ScFe2Ga (Pmma)
functional: r2SCAN + spin-orbit coupling
magnetic anisotropy constant: 0.79 MJ/m³
magnetic anisotropy energy: 0.15 meV per magnetic atom
magnetic anisotropy field: 2.5 T
magnetic hardness parameter: 1.24
bound on the energy product: 128 kJ/m³

Fe2Ni8Pd (C2/m)
functional: r2SCAN + spin-orbit coupling
magnetic anisotropy constant: 0.35 MJ/m³
magnetic anisotropy energy: 0.027 meV per magnetic atom
magnetic anisotropy field: 0.77 T
magnetic hardness parameter: 0.58
bound on the energy product: 261 kJ/m³

thallium rhodium neptunium selenide TlRhNpSe$_3$ (Cmcm)
functional: r2SCAN+rVV10
field gradient Vzz (Tl): -10.3 ×10²¹ V/m²
field gradient's asymmetry (Tl): 0.45
field gradient Vzz (Rh): 9.13 ×10²¹ V/m²
field gradient's asymmetry (Rh): 0.76

ceria (CeO2) (Fm-3m), Nb on Ce's site, in the growth that favours it most
functional: r2SCAN with HSE06 band edges
remark: further charges may be stable
formation energy with Fermi level in mid gap: -0.10 eV

Na$_2$Se$_2$O$_7$ (P$\bar{1}$), at 300 kelvin
functional: r²SCAN
lattice thermal conductivity within one 100 nm grain (b): 1.1 W/(m K)

alpha-Sn (Fd-3m)
functional: MS2
elastic constant C33: 63.3 GPa
elastic constant C44: 30.7 GPa
elastic constant C66: 30.7 GPa
lab value: C44 36 GPa (gray tin (α), single crystal)

BaMg$_2$PdGa intermetallic (P4/mmm)
functional: r²SCAN
field gradient Vzz (Ba): -0.04 ×10²¹ V/m²
field gradient Vzz (Mg): -3.78 ×10²¹ V/m²
field gradient's asymmetry (Mg): 0.24
quadrupole coupling size (Mg): 18.2 MHz
highest NQR line (Mg): 5.40 MHz

Bi$_2$O$_2$Se(112)/Ag$_2$MoO$_4$(111)
functional: r2SCAN+rVV10 with HSE06 band edges
conduction offset (film less substrate): -1.60 eV

InAsO$_4$·H$_2$O (P$\bar{1}$), at 300 kelvin
functional: r²SCAN
lattice thermal conductivity (a): 4.7 W/(m K)
lattice thermal conductivity (b): 5.7 W/(m K)
lattice thermal conductivity (c): 5.2 W/(m K)

strontium zinc platinum oxide Sr$_3$ZnPtO$_6$ (R$\bar{3}$c)
functional: r²SCAN
thermal pressure at 300 K (a): 4.8 MPa/K
thermal pressure at 300 K (b): 4.8 MPa/K
thermal pressure at 300 K (c): 4.8 MPa/K

CsNbB2O6 (Pmn21), interstitial B
functional: r2SCAN with HSE06 band edges
transition level above valence band (+3/+2): 3.11 eV
transition level below conduction band (+3/+2): 1.70 eV

ScPtIn intermetallic (Pnma)
functional: r²SCAN
field gradient Vzz (Pt): 27.7 ×10²¹ V/m²
field gradient's asymmetry (Pt): 0.44